Within PET-OMat-S (machine-learned potential), tetragonal intermetallic Sc5HfLi4 (P4/mmm) is found to have a G_Hill of 19.37 GPa, a Young's modulus (Voigt–Reuss–Hill average) of 49.41 GPa, a C11 of 65.31 GPa, a C12 of 27.00 GPa, a C13 of 29.23 GPa and a C33 of 39.13 GPa.
tetragonal intermetallic ZrTiCoIn (P4mm) was studied in PET-OMat-S (machine-learned potential), where its G_Hill equals 25.58 GPa, its Young's modulus (Voigt–Reuss–Hill average) equals 71.39 GPa, its C11 equals 153.4 GPa, its C12 equals 90.45 GPa, its C13 equals 93.57 GPa and its C33 equals 162.8 GPa.
tetragonal intermetallic Hf4MnPd3 (P4/mmm) (same cell size and shape as Ti4MnPd3) was studied in PET-OMat-S (machine-learned potential), where its G_Hill equals 66.83 GPa, its Young's modulus (Voigt–Reuss–Hill average) equals 185.3 GPa, its C11 equals 333.2 GPa, its C12 equals 208.4 GPa, its C13 equals 253.1 GPa and its C33 equals 365.0 GPa.
Within SevenNet-0 (machine-learned potential), Sr2CrF6 (Cmce) is found to have a G_Hill of 24.95 GPa, a Young's modulus (Voigt–Reuss–Hill average) of 64.84 GPa, a νH of 0.299, a longitudinal sound speed in the polycrystalline material of 4.668 km/s, a vt (polycrystal) of 2.499 km/s and a Debye temperature ΘD from the average sound velocity of 331.4 K.
Within SevenNet-l3i5 (machine-learned potential), monoclinic intermetallic In3CdBi (P21/m) (remark: doubtful: it relaxed to a cell whose proportions differ from the given one's by over 8%) is found to have a G_Hill of 3.83 GPa, a Young's modulus (Voigt–Reuss–Hill average) of 11.04 GPa, a νH of 0.441, a longitudinal sound speed in the polycrystalline material of 2.169 km/s, a vt (polycrystal) of 0.704 km/s and a Debye temperature ΘD from the average sound velocity of 78.01 K.
Within PET-OMAD-S (machine-learned potential), tetragonal Zr4TaN4 (zirconium tantalum nitride) (I4/m) is found to have a G_Hill of 109.8 GPa, a Young's modulus (Voigt–Reuss–Hill average) of 282.7 GPa, a C11 of 404.0 GPa, a C12 of 165.1 GPa, a C13 of 106.2 GPa and a C33 of 429.2 GPa.
Within MACE-MPA-0 (machine-learned potential), NpAu2Ge2 (I4/mmm) (remark: not the ground state) is found to have a G_Hill of 19.31 GPa, a Young's modulus (Voigt–Reuss–Hill average) of 54.14 GPa, a C11 of 108.4 GPa, a C12 of 73.49 GPa, a C13 of 84.73 GPa and a C33 of 140.2 GPa.
FeNi4Cu3 (P4/mmm) was studied in MACE-MPA-0 (machine-learned potential), where its G_Hill equals 68.40 GPa, its Young's modulus (Voigt–Reuss–Hill average) equals 179.0 GPa, its C11 equals 264.6 GPa, its C12 equals 60.51 GPa, its C13 equals 132.6 GPa and its C33 equals 226.1 GPa.
Within r2SCAN+D3(BJ), AlBr2I (C2/m) is found to have a G_Hill of 11.03 GPa, a Young's modulus (Voigt–Reuss–Hill average) of 27.80 GPa and a νH of 0.260.
trigonal CuF6GeRb (P312) was studied in PET-MAD-S 1.6 (machine-learned potential), where its G_Hill equals 5.70 GPa, its Young's modulus (Voigt–Reuss–Hill average) equals 16.15 GPa, its C11 equals 50.60 GPa, its C12 equals 41.76 GPa, its C13 equals 20.73 GPa and its C33 equals 36.15 GPa.
trigonal BiSb5Te9 (P3m1) was studied in BEEF-vdW, where its G_Hill equals 14.70 GPa, its Young's modulus (Voigt–Reuss–Hill average) equals 36.06 GPa, its C11 equals 60.52 GPa, its C12 equals 14.77 GPa and its C13 equals 12.72 GPa.
tetragonal intermetallic Cu3AgIn5 (I-4m2) was studied in PET-OMat-S (machine-learned potential), where its G_Hill equals 18.92 GPa, its Young's modulus (Voigt–Reuss–Hill average) equals 51.20 GPa, its C11 equals 84.43 GPa, its C12 equals 42.98 GPa, its C13 equals 45.09 GPa and its C33 equals 87.99 GPa.